DFT results

Within r2SCAN+rVV10 with HSE06 band edges, an YScO3(110)/WS2(0001) junction is found to have an Ev(YScO3) - Ev(WS2) of -0.638 eV and an Ec(YScO3) - Ec(WS2) of 4.16 eV.